r²SCAN+rVV10 gives boron monoarsenide (space group #194) ((0001) in-plane biaxial strain of +0.5%) a relative change in the (0001) interplanar spacing of 0.021 %.
GGA-PBE gives the lanthanum bismuth aluminum oxide LaBiAl2O6 (space group #155) ((0001) in-plane biaxial strain of +1.5%) a relative change in the (0001) interplanar spacing of -0.706 %.
PBE+D3(BJ) predicts that GaIn3SSe3 (space group #156) ((0001) in-plane biaxial strain of +2.4%) has a relative change in the (0001) interplanar spacing of -1.510 %.
GGA-PBEsol predicts that bismuth nickel oxide (space group #161) ((0001) in-plane biaxial strain of -0.8%) has a relative change in the (0001) interplanar spacing of 0.891 %.
GGA-PBEsol gives the mercury zinc oxide HgZn2O3 (space group #146) ((0001) in-plane biaxial strain of +1.2%) a relative change in the (0001) interplanar spacing of -1.150 %.
GGA-PBE gives BGaP2 (space group #160) ((0001) in-plane biaxial strain of -2%) a relative change in the (0001) interplanar spacing of 0.671 %.
GGA-PBEsol gives Fe2O3 (space group R-3c) (-4.5% biaxial strain in the (0001) plane) a relative change in the (0001) interplanar spacing of 5.645 %.
GGA-PBEsol gives GeSi3 (space group R3m) (+1.2% biaxial strain in the (0001) plane) a relative change in the (0001) interplanar spacing of -0.515 %.
GGA-PBE gives Li6PBi (space group P-6m2) (+1.5% biaxial strain in the (0001) plane) a relative change in the (0001) interplanar spacing of -0.084 %.
GGA-PBE gives wurtzite zinc(II) sulfide ((0001) in-plane biaxial strain of +1.2%) a relative change in the (0001) interplanar spacing of -0.693 %.
GGA-PBEsol predicts that AlAs4Ga4P (space group #160) ((0001) in-plane biaxial strain of +1%) has a relative change in the (0001) interplanar spacing of -0.472 %.
GGA-PBE gives BaGe2MgO8Sr2 (space group #164) ((0001) in-plane biaxial strain of -1.5%) a relative change in the (0001) interplanar spacing of 0.538 %.
GGA-PBE predicts that the cadmium manganese titanium oxide CdMnTi2O6 (space group #146) ((0001) in-plane biaxial strain of +0.75%) has a relative change in the (0001) interplanar spacing of -0.675 %.
GGA-PBEsol gives S4Sn3Te4Ti (space group #160) ((0001) in-plane biaxial strain of -2.4%) a relative change in the (0001) interplanar spacing of 1.283 %.
GGA-PBE predicts that Al2AsIn2P3 (space group #160) ((0001) in-plane biaxial strain of -3.6%) has a relative change in the (0001) interplanar spacing of 2.025 %.
GGA-PBEsol gives the titanium vanadium ruthenium oxide TiV2RuO6 (space group #146) ((0001) in-plane biaxial strain of -0.5%) a relative change in the (0001) interplanar spacing of 0.602 %.
GGA-PBE gives the Co-Cu compound Co5Cu (space group #164) ((0001) in-plane biaxial strain of +1.6%) a relative change in the (0001) interplanar spacing of -0.920 %.
GGA-PBE predicts that the scandium indium gallium nitride ScIn2GaN4 (space group #156) ((0001) in-plane biaxial strain of -2.4%) has a relative change in the (0001) interplanar spacing of 1.761 %.
GGA-PBEsol predicts that the sodium tin arsenide NaSn2As2 (space group #166) ((0001) in-plane biaxial strain of -0.5%) has a relative change in the (0001) interplanar spacing of 0.341 %.
r²SCAN+D3(BJ) gives bismuth trisulfide (space group #166) ((0001) in-plane biaxial strain of +1.5%) a relative change in the (0001) interplanar spacing of -1.542 %.
PBE+D3(BJ) gives TaMoS4 (space group P-6m2) (-3.6% biaxial strain in the (0001) plane) a relative change in the (0001) interplanar spacing of 0.962 %.
rVV10 predicts that hexagonal GST147 ((0001) in-plane biaxial strain of +2%) has a relative change in the (0001) interplanar spacing of -2.111 %.
r²SCAN+D3(BJ) gives Ga2SSe (space group #186) ((0001) in-plane biaxial strain of -1%) a relative change in the (0001) interplanar spacing of 0.451 %.
GGA-PBE predicts that the scandium aluminum nitride Sc3Al2N5 (space group #166) ((0001) in-plane biaxial strain of -4.5%) has a relative change in the (0001) interplanar spacing of 1.602 %.